Calculated properties

CoNi3Ge2Si2 [P4mm]
functional: GGA-PBE
remark: doubtful: it includes the strain energy of another functional's geometry
formation energy: -0.28 eV/atom

ordered Ta0.25Nb0.75P [R-3m, No. 166]
functional: r²SCAN
formation energy: -0.65 eV/atom

As2NbO8Ta [Pm, No. 6]
functional: GGA-PBE
formation energy: -1.89 eV/atom

WCo3PtNi3 [P-4m2]
functional: vdW-DF-cx
formation energy: -0.05 eV/atom

CuNi [Cmmm, No. 65]
functional: LDA
formation energy: 0.05 eV/atom

Al2NP [P-6m2, No. 187]
functional: r²SCAN
remark: doubtful: it includes the strain energy of another functional's geometry
formation energy: 0.05 eV/atom

ordered NbS0.5Se1.5 [P-6m2, No. 187]
functional: GGA-PBE
remark: doubtful: it includes the strain energy of another functional's geometry
formation energy: -0.91 eV/atom

AlInN4Y2 [P3m1, No. 156]
functional: rSCAN
remark: doubtful: it includes the strain energy of another functional's geometry
formation energy: -1.14 eV/atom

AgBr2Cl2Ga [C2/m, No. 12]
functional: rev-vdW-DF2
formation energy: -0.88 eV/atom

Co7Ge6Ti4 [Im-3m, No. 229]
functional: SevenNet-0 (machine-learned potential)
formation energy: -0.58 eV/atom

AlB3N2As2 [Pmm2]
functional: LDA
remark: doubtful: it includes the strain energy of another functional's geometry
formation energy: -0.07 eV/atom

H12CuGeN2O6 [P-1]
functional: PBEsol+D3
remark: doubtful: it includes the strain energy of another functional's geometry
formation energy: -0.95 eV/atom